First-principles data

| Compound | Space group | Case | Theory | Remark | Surface energy σ [J m-2] |
|---|---|---|---|---|---|
| CsYbS₂(112̄0) surface | R3̄m | t_film = 4.0 Å | MS2 | doubtful: it includes the strain energy of another functional's geometry | 0.35 |
| MgLaNi₂P₂(112̄0) surface | P3̄m1 | t_film = 4.0 Å | DFT-PBEsol | - | 1.21 |
| In2Al3Sb5 | Imm2 | (010) surface, 11.1 Å film | PET-MAD-S 1.6 (machine-learned potential) | - | 0.49 |
| BaAgF5 | P-1 | (010) surface, 13.5 Å film | DFT-PBEsol | - | 0.36 |
| VAu₈(1 1 0) surface | I4/mmm | t_film = 18.5 Å | DFT-r2SCAN | not the ground state | 0.93 |
| RbKMnF₆(1 1 0) surface | F4̄3m | t_film = 8.8 Å | DFT-PBEsol | - | 0.16 |
| TiV₂Mo(1 1 0) surface | Fm3̄m | t_film = 6.5 Å | DFT-PBEsol | - | 2.51 |
| InGa3 | I4/mmm | (100) surface, 10.2 Å film | optB88-vdW | doubtful: it includes the strain energy of another functional's geometry | 0.45 |
| ordered InP₀.₄Sb₀.₆(0 1 0) surface | Immm | t_film = 8.7 Å | DFT-r2SCAN | - | 0.39 |
| Nb3W2Mo | P4mm | (110) surface, 9.0 Å film | BEEF-vdW | doubtful: it includes the strain energy of another functional's geometry | 2.75 |
| V3Cr | P4/mmm | (110) surface, 4.1 Å film | DFT-r2SCAN | - | 2.91 |
| RhPdZnGa | F-43m | (110) surface, 8.5 Å film | DFT-PBEsol | - | 1.48 |